Calculated properties

* Cs2LiSbI6 in P4/mmm: PBEsol (remark: doubtful: it includes the strain energy of another functional's geometry) energy of formation -1.17 eV/atom
* ordered CdSe<sub>0.5</sub>Te<sub>0.5</sub> in R-3m, no. 166: SCAN (remark: doubtful: it includes the strain energy of another functional's geometry) energy of formation -0.43 eV/atom
* Fe<sub>6</sub>Si<sub>6</sub>Ti in P6/mmm, no. 191: PBEsol (remark: doubtful: it includes the strain energy of another functional's geometry) energy of formation -0.56 eV/atom
* 2H-CuAlO2 in P63/mmc: r²SCAN energy of formation -2.34 eV/atom
* klockmannite copper(II) selenide, initial structure: P63/mmc: PBEsol+D3(BJ) (remark: doubtful: it includes the strain energy of another functional's geometry) energy of formation -0.01 eV/atom; vs observed: formation enthalpy -40 kJ/mol, or -0.207 eV/atom (hexagonal)
* zircon-type yttrium phosphate: PBEsol energy of formation -3.16 eV/atom
* C49 hafnium disilicide in Cmcm, no. 63: r²SCAN energy of formation -0.56 eV/atom
* FeMo<sub>4</sub>Sm<sub>9</sub> in P6<sub>3</sub>/mmc, no. 194: PBE energy of formation 0.22 eV/atom
* Cu3PAs in Pmm2: WC (remark: doubtful: it includes the strain energy of another functional's geometry) energy of formation 0.08 eV/atom
* Ga6PAs5 in P3m1: revPBE+D3 (remark: doubtful: it includes the strain energy of another functional's geometry) energy of formation -0.37 eV/atom
* ordered In<sub>0.75</sub>Ga<sub>0.25</sub>Sb in Pm, no. 6: MACE-MPA-0+D3(BJ) (machine-learned potential) energy of formation -0.06 eV/atom
* BiS<sub>4</sub>Ta in Cmmm, no. 65: AM05 energy of formation -0.49 eV/atom
* Ba<sub>2</sub>O<sub>6</sub>PbSn in P4/mmm, no. 123: MACE-MPA-0 (machine-learned potential) energy of formation -2.07 eV/atom
* Zr2SeTe3 in P-6m2, P3m1 order with 15% unlike pairs: PET-OMat-S (machine-learned potential) (remark: doubtful: it includes the strain energy of another functional's geometry) energy of formation -0.87 eV/atom
* Cl<sub>4</sub>PbSr in R-3m, no. 166: r²SCAN (remark: doubtful: it includes the strain energy of another functional's geometry) energy of formation -2.11 eV/atom
* Al<sub>2</sub>Ga<sub>2</sub>Ni<sub>7</sub> in P-6m2, no. 187: PET-OMat-S (machine-learned potential) energy of formation -0.36 eV/atom
* IrPd2NiSi4 in Pm: revTPSS (remark: doubtful: it includes the strain energy of another functional's geometry) energy of formation -0.63 eV/atom
* Ga<sub>10</sub>Ho<sub>2</sub>Ni in I4/mmm, no. 139: PBE energy of formation -0.35 eV/atom
* AlBN<sub>6</sub>Sc<sub>4</sub> in P3m1, no. 156: PET-MAD-S 1.6 (machine-learned potential) energy of formation -1.47 eV/atom
* MgTe<sub>3</sub>Zn<sub>2</sub> in Pmm2, no. 25: PBEsol (remark: doubtful: it includes the strain energy of another functional's geometry) energy of formation -0.52 eV/atom
* ordered Hf<sub>0.5</sub>Zr<sub>0.5</sub>S<sub>2</sub> in Pc, no. 7: PBEsol energy of formation -1.56 eV/atom
* HfMg<sub>4</sub>O<sub>8</sub>Si in F-43m, no. 216: SCAN energy of formation -3.22 eV/atom
* InN<sub>3</sub>ScY in Imm2, no. 44: LDA (remark: doubtful: it includes the strain energy of another functional's geometry) energy of formation -1.43 eV/atom
* CdHf<sub>2</sub> in I4/mmm, no. 139: SevenNet-l3i5 (machine-learned potential) energy of formation -0.09 eV/atom